DFT results

| Crystal | Symmetry | System | Method | Remark | Result |
|---|---|---|---|---|---|
| WO3 glass | - | reaction W-O + HCl → W-Cl + H-O of one molecule with one W-O bond, at one 1.69 Å bond picked as typical, with the attacked W bonded to 5 O, and the leaving O to 1 W, at the transition state | r2SCAN+rVV10 | a learned potential made the glass; its cells are open ones, with large voids; the attacked bond doesn't fully break | partial charge of the attacked tungsten from Bader analysis 3.00 e; Bader charge q(O) of the leaving atom -0.91 e; QTAIM charge of the molecule's Cl atom -0.51 e; net atomic charge of the transferred H from Bader analysis 0.49 e |
| pristine AlN(10-10) | - | C atom (bonded to O and 2 C) of intact adsorbed hexafluoroacetylacetone (enol), coverage 1.08 per nm² | r2SCAN ΔSCF on r2SCAN+rVV10 geometries | not checked against measurements; at best metastable, as a reacted form is lower; less sure, as electrons probably drifted into a level that the hole pulls down | C 1s core-level shift vs. gas-phase hexafluoroacetylacetone (reference C bonded to O and 2 C, 1.23, 1.43 and 1.54 Å from its non-H neighbours) -2.66 eV; final-state (screening) part of the C 1s shift (relative to C bonded to O and 2 C in gaseous Hhfac, 1.23, 1.43 and 1.54 Å from its heavy neighbours) -1.39 eV |
| pristine surface of amorphous Al2O3 | - | surface Al atom (bonded to 3 O, and to Cl of the adsorbate; 0.1 Å below the adsorbate-free surface's top heavy atom) beside reacted SiMe3Cl (split into C3H9Si (on O) and Cl (on Al)), coverage 0.90 per nm² | PBEsol ΔSCF on r2SCAN+rVV10 geometries | its lab check passed, but had no case like this; one small patch, and a learned potential made the glass; other products may be lower | Al 2p3/2 binding energy shift relative to the substrate peak 0.05 eV |
| initially bare GaAs(110), after adsorbing 4.4 Br per nm² | - | 1.35 nm² cell | HSE06//r2SCAN+rVV10 | a rebuilt layer, which a real surface needn't reach; r2SCAN+rVV10 missed its lab check on level shifts | vacuum potential energy step change from the unmodified surface, relative to the deep-slab potential 0.82 eV |
| C_O+H near the a-SiO2/a-InGaZnO4 interface (model 2) | - | 3.7 Å into the amorphous InGaZnO4 from interface 1 | HISS | one site in one model; a metastable level in HSE06; includes a wider rearrangement of the stack; the same calculation in HSE06 missed its lab check | defect level (0/-1) above E_V of a-InGaZnO4 2.39 eV |
| SiO2 | P4_12_12 | brittle cleavage parallel to the (101) crystallographic plane, α-cristobalite structure, cut between atomic planes 0.43 Å apart, with O outermost on both sides | r²SCAN | - | decohesion stress at 1.4 Å opening without atomic relaxation 15.7 GPa; decohesion stress at 1.9 Å opening without atomic relaxation 4.92 GPa; decohesion stress at 2.6 Å opening without atomic relaxation 1.31 GPa; decohesion stress at 3.6 Å opening without atomic relaxation 0.21 GPa |
| amorphous indium gallium zinc oxide with an atomic ratio of In:Ga:Zn = 3:1:1 | - | In atom (bonded to 5 O at 2.11 to 2.18 Å), defect-free, quenched sample 8 | HSE06 on r2SCAN geometries | such values missed their lab check, which had only other elements; a learned potential made the glass | quadrupole coupling constant C_Q of ¹¹⁵In 240 MHz |
| niobium silicide (NbSi2) | P6_222 | freestanding 0.43-nm-thick (10-11)-oriented thin film, 11 atomic layers, both faces Si-terminated and cut 0.67 Å above the next Si layer, 300 K, current along [11-2-3] | r²SCAN | not checked against measurements; the relaxation wasn't fully converged; magnetic here, unlike the bulk, perhaps spuriously; functionals differ widely on its moments; very sensitive to the Fermi level | G_ball/W 0.789 G₀/nm; area-normalized ballistic conductance 0.142 ×10¹⁵ S/m²; per-area ballistic conductance ratio (G/A)/(G/A)_bulk 0.386; relative conductivity σ/σ_bulk (constant-τ approximation, same τ for both) 0.129; relative contribution of the majority spin channel to the total ballistic conductance 47 % |
| ferroelectric orthorhombic HfO2 | - | N(O)-N(O) associate, charge +4, at a 4-fold site of O, C1 symmetry, local vibrational mode: the only one, mainly a stretch of N-N | PBEsol at r2SCAN's lattice | its lab check passed, but had no case like this | harmonic vibrational frequency 2104 1/cm |
| Rh(acac)3* -> Rh(CH3C(O)CHC(CH2)O)(acac)2* + H* on Rh(111), C2H5 precoverage 3.2 per nm² | - | 1.57 nm² cell, acac: acetylacetonate | rev-vdW-DF2 | this method missed its lab check on clean surfaces' barriers; any barrier to entering the layer is left out | apparent activation barrier, referenced to the gas-phase reactant -1.14 eV |
| transition state for the gas-phase protolysis reaction IrCl3 + N2H4 → Ir(NH2NH)Cl2 + HCl | - | triplet path, step 2 of 2 | ωB97X-D3(BJ) | - | d(H–Cl) for the bond formed by the reaction 1.67 angstrom; H-Cl Mayer bond order (bond formed by the reaction) 0.47 |
| H-terminated 4H-SiC(0001) (one H per surface Si atom) | - | etch step (*C)2SiH2 + H(g) → (*C)SiH2• + *CH (H• breaking the Si-C back bond, from the C side; once the site has reacted with 1 H2), 0.98 nm² cell | RPBE//r2SCAN+rVV10 | not checked against measurements; on the hexagonally stacked one of this polytype's two terraces | E(product) − E(separated reactants) at the best site found -0.49 eV |
| rutile SnO2 | P4_2/mnm | Vac(Sn)-Nb(Sn) associate, charge -2, spin 1/2, about C1 symmetry, nucleus: Nb with 6 O at 1.80 to 2.17 Å, part of the defect, 5.02 Å from the atom with the most spin | HSE | transition-metal guests' couplings missed their lab check | isotropic hyperfine parameter a(⁹³Nb) -0.09 MHz; dipolar ⁹³Nb hyperfine coupling T (A∥ = A_iso + 2T) 0.15 MHz |
| wurtzite BeO | P63mc | vacancy of O, net spin 0 μB at charge -2 and 1 μB at charge -3 | r2SCAN + one-dimensional multiphonon theory with HSE06 coupling | a lower electronic state was found; one charge is never the lowest (negative U); one vibration describes it poorly; the repulsion is overstated; such values missed their lab check badly, and real capture can be far faster | electron capture cross-section σ_n at 300 K via direct multiphonon emission, defect charge q = -2 before capture 5.6e-24 cm² |
| cubic BAs | F-43m | vanadium incorporated on the B sublattice, net spin 2 μB at charge 0 and 3 μB at charge -1, in a metastable form at charge -1 | r²SCAN | one charge would lose its carrier to a band; such energies were too low in their lab check | vertical photoionisation energy for electron release from charge state -1 0.15 eV; vertical emission energy for recombination of a valence band hole with the defect in charge state -1 1.23 eV |
| the reaction Cu(hfac)(vtms)* → Cu(hfac)* + vtms* on Al-terminated θ-CuAl2(001) precovered with 1.6 CH3CH(CH2)CH3 per nm² | - | 1.83 nm² cell, hfac: hexafluoroacetylacetonate, vtms: vinyltrimethylsilane, SiC5H12 | harmonic transition-state theory on RPBE//rev-vdW-DF2 | the layer has a lower arrangement that the search missed; the barrier may be too high, as the path starts above the reactants' lowest state; the saddle has no imaginary mode on a rigid slab; the layer rearranges into a lower form than its reference; may be too fast, as any rise to the separated fragments isn't counted | log10 k_f(200 °C) in s⁻¹ 3.4; log10 k_f(300 °C) in s⁻¹ 5.1; log10 k_f(400 °C) in s⁻¹ 6.4; log10 of the reactive sticking coefficient at 300 °C, neglecting site blocking by the layer -5.8 |
| phosphosilicate glass with one P to eight Si (modelled as Si32P4O74) | - | reaction P=O + HCl → P(Cl)-OH of one molecule with one P=O bond, at one 1.45 Å bond picked as typical, with the attacked P bonded to O at 1.45, O at 1.55, O at 1.55 and O at 1.59 Å, and the double bond's O to 1 P | PBE0-D3(BJ) on r2SCAN+rVV10 geometries | not checked against measurements; the glass is a bond-switching model | energy of the molecular precursor state relative to the gas-phase molecule plus the empty glass -0.28 eV |
| (Be, Ti) co-doped layered hexagonal GaN with 4.17% Be and 4.17% Ti on the cation sites, layers held flat | - | stress-free, one quasi-random Ga44Be2Ti2N48 cell | HSE06 on r2SCAN+rVV10 geometries | this method missed its lab check | calculated electronic band gap (counting any defect levels) 2.85 eV |
| missing oxygen atom in amorphous Sn-Zn oxide with an Sn-to-Zn atomic ratio of 1:1 | - | Fermi level at the conduction band minimum, against ½O2 | DD-PBE0 | a learned potential made the glass; not checked against measurements; some of its traps are shallow in r2SCAN, and may ionise in a larger cell | standard deviation of the defect formation energy across sites (q = 0) 0.51 eV |
| an extra Rh atom in amorphous sp²-bonded BN | - | charge 0, mean over cells' lowest sites | r²SCAN | not checked against measurements; the glass is a bond-switching model; the guest binds to a flaw of the glass in some cells; the glass settled further in some cells | solution energy with respect to elemental bulk Rh 1.18 eV; solution energy referenced to the isolated Rh atom -4.23 eV |
| alpha-quartz GeO2 | P3121 | Mg on Ge's site, net spin 4 μB at charge +2 and 3 μB at charge +1, in a metastable form at charge +2 and +1 | HISS | the same atoms are lower as another defect; such values missed their lab check | classical (Franck-Condon) emission energy for radiative electron capture at charge +2 4.28 eV; vertical optical transition energy for hole ionization at q = +2 2.63 eV |
| HF-mediated In–O bond scission in the In2O3 model cluster In(OH)2(H2O)-OIn(OH)2(H2O) in water | - | 3 further explicit waters, etchant at 1 mol/L, a path on which the metal first binds the new group | PBE0-D3(BJ)/SMD//B3LYP-D4 | this method missed its lab check; the change with temperature is unreliable; the metal has fewer neighbors than in many solids, so may react far more easily than its film; the metal may hold too few waters; ωB97M-V's barriers on metals are below measured ones; forms with a further bridge, which can be much lower, were left out | decadic logarithm of the Eyring–Polanyi rate per bond in s⁻¹ at 80 °C with etchant at 1 mol dm⁻³ 7.1 |
| gas-phase ligand exchange TaH3Cp2 + AlCl3 → TaH3CpCl + AlCpCl2 | - | - | PBE0-D3(BJ)//ωB97X-D3(BJ) | not checked against measurements | H(TS) − ΣH(isolated starting reactants) at 298 K for step 1 of 2 on the singlet path 74.0 kJ mol⁻¹ |
| Zr(NMe2)4 adsorbed on bare wurtzite ZnO(10-10) | - | coverage 0.54 per nm², intact | HSE06-D3//r2SCAN+rVV10 | not checked against measurements | energy of adsorption, negative when adsorption is favorable -3.99 eV |